compound	case	theory	remark	gallium-71 quadrupolar coupling C_Q [MHz]
amorphous InGaZnO4 of low density (5.24 g/cm³)	Ga atom (bonded to 4 O at 1.82 to 1.90 Å), defect-free, quenched sample 1	r2SCAN with semicore states	such values missed their lab check; a learned potential made the glass; the sign means little, as η is near 1	11.9